wurtzite GaN in P6₃mc, In incorporated on the Ga sublattice paired with Mg incorporated on the Ga sublattice, charge 0, spin 1/2, about C1 symmetry, nucleus: Ga with 4 N at 1.92 to 1.95 Å, 5.05 Å from the atom with the most spin / HSE06 (remark: may not be the lowest state of this charge; the cell is far too small for this state; sensitive to the k-mesh; the isotropic part lacks core polarization) / Fermi contact term for ⁶⁹Ga: -34.2 MHz / axial hyperfine coupling constant b of ⁶⁹Ga (with A∥ = a + 2b): 1.58 MHz
O₃ adsorbed on GaAs(110) with one OH on each top Ga and one H on each top As, coverage 0.74 per nm², reacted: O3H (with H from the surface, on As) / rev-vdW-DF2//r2SCAN+rVV10 (remark: not checked against measurements; the surface is metastable, as it has a lower form; other products may be lower) / reactive adsorption energy E_ads vs. gas-phase adsorbate (more negative = stronger binding): -2.30 eV
amorphous In-Ga-Zn-O (In:Ga:Zn = 3:2:1), 16 O atoms (those within 4 Å of the defect) at an O vacancy with one H 2.0 Å away (charge -1; as H on metal; the missing O was bonded to 3 In and 1 Ga; the metals nearest to the vacant site are Ga at 1.8 Å, In at 1.8 Å, In at 2.2 Å, In at 2.4 Å and Ga at 3.8 Å) / r2SCAN (remark: not checked against measurements; a learned potential made the glass; it may ionize in a larger cell; metals trap two of the electrons, and in HSE06 such forms are almost never as stable as charge +1; without the cell's charged background, about 0.2 eV higher per unit of positive charge) / mean initial-state chemical shift in O 1s binding energy with respect to the same sites in the defect-free host: -0.09 eV
bare Si0.5Ge0.5(100), with buckled dimers (p(2×2)), etch step SF4(g) → F (on 1 Si) + SF3 (on 1 Ge) (SF4 breaking its S-F bond), 1.22 nm² cell / r2SCAN+rVV10 (remark: not checked against measurements; one random arrangement of the alloy) / reactant adsorption energy (negative if bound): -0.64 eV / energy of reaction (infinitely separated reactants to product): -3.64 eV